Task: estimate the ωB97M-V//ωB97X-D3(BJ) result for the gas-phase dissociation BH2(NMe2)⁺ → BH2⁺ + NMe2 (remark: not checked against measurements).
Answer: fragmentation energy at 0 K 4.69 eV

Q: What does ωB97M-V//ωB97X-D3(BJ) give for the Rh(O2CH)⁻ + O2CH dissociation channel of gas-phase Rh(O2CH)2⁻ (remark: not checked against measurements; a ground state's spin is unsure)?
A: The fragmentation energy at 0 K is 5.05 eV.

Q: What does ωB97M-V//ωB97X-D3(BJ) give for anion dissociation (C5F10O⁻ → (CF3)2CFC(O)CF2⁻ + F, gas phase) (parent molecule: perfluoro(3-methyl-2-butanone)) (remark: not checked against measurements)?
A: The fragmentation energy at 0 K is 3.73 eV.

Task: estimate the ωB97M-V//ωB97X-D3(BJ) result for cleavage of free C2F5Cl⁺ into C2F5 and Cl with the charge retained on the Cl fragment (parent molecule: chloropentafluoroethane) (remark: not checked against measurements).
Answer: fragmentation energy at 0 K 4.78 eV

Q: What does ωB97M-V//ωB97X-D3(BJ) give for the gas-phase dissociation MoCl5(SH)⁺ (rearranged) → MoCl5 + SH⁺ (remark: not checked against measurements)?
A: The fragmentation energy at 0 K is 3.29 eV.

Q: What does ωB97M-V//ωB97X-D3(BJ) give for PF3 elimination from gaseous Cr(PF3)2⁺ yielding Cr(PF3)⁺ (remark: not checked against measurements)?
A: The fragmentation energy at 0 K is 0.79 eV.

Q: What does ωB97M-V//ωB97X-D3(BJ) give for the gas-phase dissociation InMe3(thf)⁺ → InMe3⁺ + THF (thf: tetrahydrofuran) (remark: not checked against measurements)?
A: The fragmentation energy at 0 K is 1.38 eV.

Task: estimate the ωB97M-V//ωB97X-D3(BJ) result for the gas-phase dissociation YMe2(OH)⁺ → YMe2⁺ + OH (remark: not checked against measurements).
Answer: fragmentation energy at 0 K 3.42 eV

Task: estimate the ωB97M-V//ωB97X-D3(BJ) result for anion dissociation (InF3⁻ → InF2⁻ + F, gas phase) (remark: not checked against measurements).
Answer: fragmentation energy at 0 K 3.66 eV

Q: What does ωB97M-V//ωB97X-D3(BJ) give for the gas-phase dissociation TiMeF3⁻ → TiF3 + CH3⁻ (remark: not checked against measurements)?
A: The fragmentation energy at 0 K is 3.71 eV.

Q: What does ωB97M-V//ωB97X-D3(BJ) give for the gas-phase dissociation ZrEt⁻ → Zr + C2H5⁻ (remark: not checked against measurements; an atom's spin-orbit lowering may be too small)?
A: The fragmentation energy at 0 K is 3.19 eV.

Task: estimate the ωB97M-V//ωB97X-D3(BJ) result for the reaction MoOI2⁺(g) → MoI2⁺(g) + O(g) (remark: not checked against measurements).
Answer: fragmentation energy at 0 K 5.90 eV

Task: estimate the ωB97M-V//ωB97X-D3(BJ) result for the gas-phase dissociation Ti(OiPr)⁺ → Ti⁺ + OiPr (remark: not checked against measurements; unsure, as CCSD(T) disagrees).
Answer: fragmentation energy at 0 K 4.56 eV

Q: What does ωB97M-V//ωB97X-D3(BJ) give for the gas-phase dissociation MoO2Cl2(NHMe2)⁺ (in loosely held pieces) → MoO2Cl(NHMe2) + Cl⁺ (remark: not checked against measurements)?
A: The fragmentation energy at 0 K is 7.61 eV.

Task: estimate the ωB97M-V//ωB97X-D3(BJ) result for the gas-phase dissociation TiF2(NH2)⁺ → TiF2⁺ + NH2 (remark: not checked against measurements).
Answer: fragmentation energy at 0 K 3.70 eV

Q: What does ωB97M-V//ωB97X-D3(BJ) give for the gas-phase dissociation TeMe(SH)⁻ → Te(SH)⁻ + CH3 (remark: not checked against measurements)?
A: The fragmentation energy at 0 K is 0.98 eV.

Q: What does ωB97M-V//ωB97X-D3(BJ) give for the RhCl⁻ + CO dissociation channel of gas-phase RhCl(CO)⁻ (remark: not checked against measurements; spin-contaminated)?
A: The fragmentation energy at 0 K is 2.90 eV.

Task: estimate the ωB97M-V//ωB97X-D3(BJ) result for the reaction NbF3Cl2⁺(g) → NbF2Cl2⁺(g) + F(g) (remark: not checked against measurements).
Answer: fragmentation energy at 0 K 2.02 eV

Q: What does ωB97M-V//ωB97X-D3(BJ) give for the gas-phase dissociation CH2FCHF2⁺ → CH2FCF2⁺ + H (parent molecule: 1,1,2-trifluoroethane) (remark: not checked against measurements)?
A: The fragmentation energy at 0 K is 1.12 eV.

Task: estimate the ωB97M-V//ωB97X-D3(BJ) result for the gas-phase dissociation ZnCl(dmae)⁺ (rearranged) → Zn(dmae) + Cl⁺ (dmae: 2-dimethylaminoethoxo) (remark: not checked against measurements).
Answer: fragmentation energy at 0 K 9.50 eV

Task: estimate the ωB97M-V//ωB97X-D3(BJ) result for the gas-phase dissociation NiCp⁺ → Ni⁺ + Cp (remark: not checked against measurements; unsure, as CCSD(T) disagrees).
Answer: fragmentation energy at 0 K 3.51 eV

Task: estimate the ωB97M-V//ωB97X-D3(BJ) result for the gas-phase dissociation Ga(NEtMe)2⁻ → Ga(NEtMe) + NEtMe⁻ (remark: not checked against measurements).
Answer: fragmentation energy at 0 K 2.08 eV

Task: estimate the ωB97M-V//ωB97X-D3(BJ) result for gas-phase elimination of the SH⁻ anion from Zr(SH)4⁻ to leave Zr(SH)3 (remark: not checked against measurements).
Answer: fragmentation energy at 0 K 3.21 eV

Q: What does ωB97M-V//ωB97X-D3(BJ) give for the FeH(CO)2 + H⁺ dissociation channel of the isolated, rearranged FeH2(CO)2⁺ ion (remark: not checked against measurements; a ground state's spin is unsure)?
A: The fragmentation energy at 0 K is 9.37 eV.

Task: estimate the ωB97M-V//ωB97X-D3(BJ) result for cleavage of free MoO2ClI⁺ into MoO2I and Cl with the charge retained on the Cl fragment (remark: not checked against measurements; includes a large, rough spin-orbit shift).
Answer: fragmentation energy at 0 K 7.08 eV

Task: estimate the ωB97M-V//ωB97X-D3(BJ) result for gas-phase F⁻ elimination from CHFCl2⁻ (a complex of weakly interacting fragments) to form CHCl2 (remark: not checked against measurements).
Answer: fragmentation energy at 0 K 2.01 eV

Task: estimate the ωB97M-V//ωB97X-D3(BJ) result for the gas-phase dissociation AlMeI⁺ → AlMe⁺ + I (remark: not checked against measurements).
Answer: fragmentation energy at 0 K 3.10 eV

Q: What does ωB97M-V//ωB97X-D3(BJ) give for the gas-phase dissociation MoHCl4⁻ → MoHCl3 + Cl⁻ (remark: not checked against measurements)?
A: The fragmentation energy at 0 K is 2.28 eV.

Q: What does ωB97M-V//ωB97X-D3(BJ) give for the gas-phase dissociation SeH(SMe)⁻ → Se(SMe) + H⁻ (remark: not checked against measurements)?
A: The fragmentation energy at 0 K is 2.62 eV.

Q: What does ωB97M-V//ωB97X-D3(BJ) give for gas-phase elimination of the O2CH⁻ anion from Ru(O2CH)2⁻ to leave Ru(O2CH) (remark: not checked against measurements; a ground state's spin is unsure)?
A: The fragmentation energy at 0 K is 2.42 eV.

Q: What does ωB97M-V//ωB97X-D3(BJ) give for the SnCl⁻ + NH2 dissociation channel of gas-phase SnCl(NH2)⁻ (remark: not checked against measurements)?
A: The fragmentation energy at 0 K is 2.79 eV.

Q: What does ωB97M-V//ωB97X-D3(BJ) give for the gas-phase dissociation La(CF3)2⁺ (rearranged) → La(CF3) + CF3⁺ (remark: not checked against measurements; spin-contaminated)?
A: The fragmentation energy at 0 K is 8.18 eV.